Calculated properties

At the PBE0@PBE level, In6TeS3Se2 (Cm) shows a calculated minimum direct band gap of 1.854 eV.
According to HSE, a neutral F vacancy (site 2 of 4) in GaF3 (Cmcm) (24-atom cell, Ga-rich) has an energy of formation of 2.07 eV.
At the SOGGA level, IrB (P-6m2) shows a calculated band gap of 0.00 eV.
According to WC, a Vac_Ag (q = 0) center in monoclinic AgRhF4 (No. 15) (24-atom cell, from the pure elements) (remark: doubtful: it includes the strain energy of another functional's geometry) has an energy of formation of 0.60 eV.
At the PET-OMAD-S (machine-learned potential) level, BaMg2Bi2 (I4/mmm) shows a wavenumber of the lowest-lying optical phonon at the Brillouin zone centre (negative if imaginary) of 54.98 cm⁻¹.
According to PET-OMat-S+D3(BJ) (machine-learned potential), InGaAs2 (Cmmm) has an average volume per atom of 27.1 Å3/atom.
At the HSE level, NiGe (P213) shows an average DOS within approximately ±0.4 eV of the Fermi level of 0.300 states/eV per atom.
According to HSEsol, rhombohedral SnGeSeTe (No. 160) has a calculated minimum direct band gap of 0.672 eV.
According to r²SCAN+D3(BJ)-ATM, a (11-20)-oriented hexagonal KLiS surface (No. 194) (4.2 Å film) has an E_surf of 0.56 J/m².
At the SevenNet-l3i5 (machine-learned potential) level, a Vac_Ni (q = 0) center in tetragonal ScNiGa5 (No. 123) (28-atom cell, from the pure elements) shows an energy of formation of 1.29 eV.
At the SevenNet-0 (machine-learned potential) level, rhombohedral AuGaS2 (No. 166) shows an average volume per atom of 21.1 Å3/atom.
At the HSE level, a (110)-oriented tetragonal Mg5In4Al surface (No. 123) (6.8 Å film) shows an E_vac − E_F of 3.89 eV.